[r2SCAN] YNiCu2 (space group Cmcm, no. 63): principal component of the electric field gradient at the yttrium site = 3.98 ×10²¹ V/m², η_Q(Y) = 0.09, principal component of the electric field gradient at the nickel site = 5.20 ×10²¹ V/m², η_Q(Ni) = 0.26, size of the Ni NMR quadrupolar coupling C_Q = 20.4 MHz, max. NQR freq. (Ni) = 10.3 MHz
[r2SCAN] Cu7S4 (space group Pnma, no. 62): ΔE_f = -0.24 eV atom⁻¹
[r2SCAN] Zr2Co3Cu4 (space group Fmmm, no. 69): spontaneous magnetization = 0.35 T, spin polarisation P(E_F) = -2 %
[r2SCAN] Sr2Pd3Ge4Si (space group P-4m2, no. 115): ΔE_f = -0.58 eV atom⁻¹